Computed values

tetragonal RhFe3 (#123) by r²SCAN → interband ε2 (3 eV) 20, interband ε2 (5 eV) 6.7